First-principles data

gaseous SeO2(OH)2⁺ (doublet, cation of: dihydroxodioxoselenium) was studied in ωB97X-D3(BJ), where its highest Hirshfeld spin population of any monatomic O ligand on the central Se atom equals 0.88 and its Hirshfeld spin population on each OH ligand equals 0.00.